Calculated properties

one-shot HSE06 on r2SCAN+rVV10 orbitals and geometries gives a free-standing (100) film of 6 cation layers cut from polar orthorhombic (Pca21) Hf0.5Zr0.5O2 (polar axis c, Hf and Zr in alternate planes, 1×2 cell, bare, doped with 2 Sc for Hf and 1 O vacancy per 51 Å² cell, dopants in the second cation layer at the face with the lower vacuum level before doping) (remark: not checked against measurements; the doped film is only metastable; the k-mesh can miss a band edge) an IE on the side of the slab with the higher vacuum level before doping of 8.36 eV, an IP (face with the lower vacuum level prior to doping) of 7.95 eV, an electron affinity at the face with the higher vacuum level before doping of 3.34 eV, an electron affinity at the face with the lower vacuum level before doping of 2.93 eV and a theoretical energy gap (counting any surface states) of 5.02 eV.

PBEsol predicts that polar orthorhombic HfO<sub>2</sub> (space group 29) with cation-site Sc at 6.25% and compensating O vacancies on 1.56% of the O sublattice ((001) film at 0% biaxial strain, one quasi-random Hf30Sc2O63 cell, uniform polarization reversal with oxygen crossing the cation planes, through Pbcm) (remark: not checked against measurements) has a transition-state energy for polarization switching, relative to the initial polar state of 167.8 meV per formula unit, an E<sub>reversed</sub> − E<sub>initial</sub> (dopants fixed in place) of 1.8 meV per formula unit and a P<sub>s</sub> = ΔP/2 along the c axis of 67.2 μC/cm².

optB88-vdW on rev-vdW-DF2 geometries predicts that an ordered monolayer of the phosphonic acid C12H11O3P (R-PO(OH)2 → RPO3H* + H*, R = biphenyl-4-yl, H* on a surface anion) on bare GaN(10-10) (4.06 molecules per nm², 2 per cell) (remark: this kind of calculation missed its lab check; such changes were mostly too negative; protons moved, so the layer isn't quite the equation's product) has a work function shift ΔΦ on coating (vacuum-level step, excluding band bending) of 0.12 eV.

PBEsol ΔSCF on r2SCAN+rVV10 geometries gives a Cl atom (in ClF2; bonded to 2 F, and to O of the surface) of reacted ClF3 (split into ClF2 (on O) and F (on Hf)) on fluorinated m-HfO<sub>2</sub>(001) with 7.6 bridging F/nm² (coverage 0.95 per nm²) (remark: not checked against measurements; one of several forms of this termination; the surface is metastable, as it has a lower form; other products may be lower; less sure, as electrons probably drifted into a level that the hole pulls down) a Cl 2p3/2 binding energy shift relative to Cl bonded to 3 F in gas-phase ClF<sub>3</sub> of -2.66 eV.

r2SCAN predicts that an O atom (bonded to 1 In and 2 Ga; 2.54 Å from the defect) at an O vacancy (charge 0; the missing O was bonded to 3 In and 1 Ga; nearest metals In at 1.7 Å, In at 2.0 Å, In at 2.4 Å, Ga at 2.4 Å and Ga at 3.4 Å) in amorphous In-Ga oxide (In:Ga = 1:1) (remark: not checked against measurements; a learned potential made the glass; with the core hole its sign may differ) has an O 1s binding energy shift in the initial-state approximation, relative to the O mean in the pristine film of 0.72 eV and an initial-state ΔBE(O 1s) vs. the same atom without the defect of 0.59 eV.

r2SCAN+rVV10 predicts that wurtzite ZnO with Na on 8.33% of the cation sites and Sc on 8.33% of the cation sites (stress-free, one quasi-random Zn40Na4Sc4O48 cell, lowest unconstrained path found for polarization reversal in 48 formula units) has a volume per cation at the transition state of 23.05 Å^3, a saddle-point c/a ratio of 1.286 and a theoretical energy gap (at the transition state) of 1.50 eV.

HISS gives Fe on the La site (Fe<sub>La</sub>) in hexagonal La<sub>2</sub>O<sub>3</sub> [P-3m1] (net spin 6 μB at charge +3 and 7 μB at charge +2, in a metastable form at charge +3) (remark: the same atoms are lower as another defect; may be a broken-symmetry spin state; such values missed their lab check) a Franck–Condon relaxation energy in charge state +3 after a vertical transition from charge state +2 of 1.10 eV, a Huang–Rhys factor in charge state +3, starting from the geometry of charge state +2 of 51, an effective vibrational energy ħΩ of the charge +3 state along the +3/+2 configuration coordinate of 17 meV, a Franck–Condon relaxation energy in charge state +2 after a vertical transition from charge state +3 of 1.21 eV, a Huang–Rhys factor in charge state +2, starting from the geometry of charge state +3 of 53 and an effective vibrational energy ħΩ of the charge +2 state along the +3/+2 configuration coordinate of 19 meV.

r2SCAN+rVV10 predicts that the ligand transfer F* + SnCl2 → Cl* + SnFCl, which hands Cl to a top Si atom (originally bonded to 3 O and 1 F) on α-cristobalite SiO2(101) with 4.9 F per nm² (1.63 nm² cell) has a bond length of the newly formed Cl–Si bond in the product state of 2.01 angstrom.

ωB97M-V/SMD//B3LYP-D4 gives the aqueous oxidation of the Ge-Si bond of GeH2(SiH3)-SiH3 (a cluster model of SiGe) by Br2 (3 further explicit waters, etchant at 1 mol/L, one-step oxidation) (remark: this method missed its lab check) a complexation free energy at 25 °C (reactant complex minus separated reactants) of 52.5 kJ/mol, a ΔG<sub>TS</sub> vs. isolated reactants (Ge–Br + Si–Br formation, Ge–Si + Br–Br scission, T = 25 °C) of 109.6 kJ/mol and a product-complex free energy at 25 °C, referenced to the free reactants of -251.7 kJ/mol.

a mean-field microkinetic model on r2SCAN+rVV10//rev-vdW-DF2 (worse than guessing on published processes) gives thermal atomic layer deposition of molybdenum on Mo(111) from Mo(ethylbenzene)2 with CH<sub>3</sub>OH as the co-reactant (doses: 10 Pa for 2 s then 100 Pa for 10 s, with 5 s purges, PhEt: ethylbenzene) (remark: this model missed its lab check; the precursor already loosens a ligand as it lands; the model has no sink for the precursor's carbon, so any that stays limits growth; no growth of Mo, with solid C favoured; that may be false, as this functional puts deposition too far uphill) a net Mo atom uptake per ALD cycle at 200 °C of 0.00 atoms/nm², a net Mo atom uptake per ALD cycle at 300 °C of 0.00 atoms/nm² and a net Mo atom uptake per ALD cycle at 400 °C of 0.00 atoms/nm².

HSE06 gives Hg on Ga's site in β-Ga2O3 [C2/m] (charge 0, spin 1/2, on the Ga site with 6 O at a mean 2.00 Å, about C1 symmetry, nucleus: O with 2 Ga at 1.84 to 1.95 Å and 1 Hg at 2.14 Å, 2.14 Å from the atom with the most spin) a p contribution to the site's PAW-sphere spin magnetisation of 0.205 electrons.

ωB97M-V/SMD//B3LYP-D4 predicts that the aqueous cleavage of the Si-O bond of Si(NH2)(OH)2-OSiH3 (a cluster model of silicon oxynitride) by H3PO4 with H3O⁺ (3 further explicit waters, etchant at 1 mol/L, its parts already together, associative path) (remark: this method missed its lab check) has an electronic energy of the exit-channel complex relative to the separated-reactant asymptote of -74.6 kJ/mol.

HSE06 gives O on P's site next to a vacancy of Ga in zinc-blende GaP [F-43m] (charge -1, spin 1/2, about C1 symmetry, nucleus: Ga with 4 P at 2.36 to 2.41 Å, 5.58 Å from the atom with the most spin) (remark: the isotropic part lacks core polarization) a gallium-69 contact hyperfine constant of 41.9 MHz and an anisotropic part (A∥ − a<sub>iso</sub>)/2 of the ⁶⁹Ga hyperfine interaction of 9.19 MHz.

r2SCAN ΔSCF on HSE06 geometries predicts that a Si atom (bonded to 4 N at 1.69 to 1.90 Å; 3.3 Å from the defect's centre; 1.4 Å into the amorphous Si3N4 from the interface) at an N vacancy (charge +1; 1.2 Å into the amorphous Si3N4 from the interface) in a stack of Si<sub>3</sub>N<sub>4</sub> on (111)-oriented Si (remark: atoms' shifts narrowly missed their lab check; one small model of the interface; atoms move off their sites; the frozen core made Si's shifts 12% too large in test molecules; includes this model's interface dipole) has a binding-energy shift of the Si 2p photoemission line from its mean position in the defect-free Si interior of 3.47 eV.

r2SCAN gives BeSe [F-43m] a lattice parameter a of 5.167 angstrom. In the lab, BeSe (F-43m) shows a = 5.1 Å (zincblende (B3)).

HISS gives a Si3≡Si• dangling bond near the HfSiO<sub>4</sub>/Si(001) interface (0.6 Å into the Si from interface 1, the upper (001) face of Si against HfSiO4, total charge 0, reaction: Si-H + H′2 → Si-H′ + HH′) (remark: one path at one site in one model; the same calculation in HSE06 missed its lab check) a forward reaction barrier of 1.77 eV, a barrier height for the reverse reaction of 1.77 eV and a reaction energy (negative = exothermic) of 0.00 eV.